DFT results

r²SCAN with HSE06 band edges gives Lu3Si5 on O-terminated diamond(001) (remark: this method failed its lab check) an n-type Schottky barrier of 3.19 eV and a p-type Schottky barrier of 2.11 eV.

r²SCAN with HSE06 band edges gives HfMo₂ on top of α-Ga₂O₃ (112̄0) (remark: this method failed its lab check) an n-type Schottky barrier of -0.22 eV and a p-type Schottky barrier of 4.84 eV.

r²SCAN+rVV10 with HSE06 band edges predicts that monolayer arsenene on ZrN(100) (remark: the sheet didn't stay whole; this method failed a lab check: a barrier's change between two contacts, against spectra) has an n-type Schottky barrier of 0.337 eV and a p-type Schottky barrier of 1.768 eV.

r²SCAN with HSE06 band edges predicts that NbIr₃ on top of Ge (111) (remark: this method failed its lab check) has an n-type Schottky barrier of 0.57 eV and a p-type Schottky barrier of 0.08 eV.

r²SCAN with HSE06 band edges gives LaPt₅ on top of O-terminated diamond (100) (remark: this method failed its lab check) an n-type Schottky barrier of 3.79 eV and a p-type Schottky barrier of 1.51 eV.

r²SCAN with HSE06 band edges gives ZrNi₂Si₂ on top of AlN (101̄0) (remark: this method failed its lab check) an n-type Schottky barrier of 2.46 eV and a p-type Schottky barrier of 3.15 eV.

r²SCAN with HSE06 band edges gives TaB2 on SiGe(001) (remark: this method failed its lab check) an n-type Schottky barrier of 0.66 eV and a p-type Schottky barrier of 0.37 eV.

r²SCAN+rVV10 with HSE06 band edges gives Hf (0001) on Li₂O (110) an n-type Schottky barrier of 2.28 eV.